First-principles data

Cu2O(100) slab with 5.6 bridge-bonded OH per nm² (native Cu oxide model), reaction RuCp2 → C10H9Ru* + H* (by C-H scission; RuCp2 = bis(cyclopentadienyl)ruthenium), 1.43 nm² cell, gas at 10 Pa
functional: transition-state theory on optB88-vdW//r²SCAN+rVV10
remark: r2SCAN+rVV10 missed its lab check on sticking probabilities; a higher saddle may lie on the way
log10 of the first-order rate constant for reaction of the adsorbed species, in s⁻¹, at 250 °C: -1.9

gaseous HfEtCl2, name: dichloro(ethyl)hafnium
functional: binary-encounter-Bethe (BEB) theory on Hartree-Fock orbitals with an ωB97M-V threshold
remark: not checked against measurements; Hartree-Fock's electronic state may differ from DFT's
peak electron-impact total ionization cross section (TICS): 16.0 Å²
electron energy at the peak of the ionisation cross section: 70 eV

HfO2/SiO2 on Si0.75Ge0.25(001) strained to Si, Ge atom (bonded to 1 P at 2.36 Å, 2 Si at 2.38 Å and 1 Ge at 2.44 Å; bonded to the added P; 1.7 Å into the Si0.75Ge0.25 from the Si0.75Ge0.25/SiO2 interface at the channel's lower face) at a Si dangling bond (backed by two Ge and one O) with P in place of the Si (charge 0; 0.3 Å into the Si0.75Ge0.25 from the Si0.75Ge0.25/SiO2 interface at the channel's lower face) in a stack
functional: PBEsol ΔSCF on HSE06 geometries
remark: atoms' shifts narrowly missed their lab check; one small model of the interface; the alloy is an ordered stand-in
EB(Ge 2p, with defect) − EB(Ge 2p, same atom without defect): 0.12 eV
contribution of initial-state effects to the germanium 2p XPS shift compared with the same atom without the defect: 0.13 eV
final-state term of ΔEB(Ge 2p) relative to the same atom in the defect-free model: -0.01 eV

Ga diffusion in bulk fcc Au
functional: PBEsol
remark: the same calculation in r2SCAN missed its lab check
diffusion activation energy Q, including any defect formation: 0.99 eV

rutile-phase TiO2 containing 2 Al in place of Ti and 1 vacant O site per 8 formula units, lowest arrangement found, (100) film at 0% biaxial strain, space group Cm, the ideal rutile cell's axes
functional: PBEsol on r²SCAN+rVV10 geometries
remark: this method missed its lab check
optical dielectric constant along the a axis: 5.57
optical dielectric constant along the b axis: 5.58
high-frequency dielectric constant along c: 6.51

metal–ferroelectric–metal stack (P4mm KNbO3 (001) film, NiAl (001) electrodes with Ni termination, short-circuited), 17 cation planes thick, ending in KO, CsCl-type NiAl strained to fit the film, abrupt single-domain model
functional: PBEsol with a finer k-mesh on r²SCAN+rVV10 geometries
remark: the same calculation in HSE06 missed its lab check; a band edge is near the Fermi level in r2SCAN+rVV10, so carriers may spill into the film
electron Schottky barrier height with polarization pointing away from the interface: 0.65 eV
electron barrier height for polarization directed toward the interface: -0.02 eV
EF − EV at the interface that the polarisation points away from: 0.90 eV
EF − EV at the interface that the polarisation points towards: 1.56 eV

H-terminated Ge(001)-(2×1) except at the reaction site, reaction H* + Cl* → HCl(g) (recombinative desorption) at the two atoms of one dimer (Ge-H and Sn-Cl), 2.56 nm² cell
functional: HSE06-D3(BJ)//r²SCAN+rVV10
remark: not checked against measurements
ΔE to the non-interacting products (reaction energy): 1.91 eV
reaction energy, final state = products on the surface before desorption: 1.63 eV
desorption energy of the gaseous product: 0.28 eV

reaction Ir(Me-amd)* + O* → Ir(CH3NC(CH3)NCH2)* + OH* on Ir(111), Me-amd: N,N'-dimethylacetamidinate
functional: RPBE//rev-vdW-DF2
ETS − EIS, with the reactants adsorbed separately as the initial state: 1.48 eV